compound  symmetry  system  theory  remark  harmonic wavenumber shift Δν on substituting ¹⁸O for ¹⁶O at the defect's oxygen site [1/cm]  harmonic ¹⁶O → ¹⁸O isotope shift for an O atom 1.43 Å from the defect O atom [1/cm]
β-Ga$_2$O$_3$  C2/m, monoclinic  interstitial oxygen adjacent to gallium-site germanium, charge +1, at a 6-fold site of Ga and a 3-fold site of O, C1 symmetry, local vibrational mode: the only one, mainly a stretch of O-O  DFT (r2SCAN)  its lab check passed, but had no case like this  -31.6  -26.2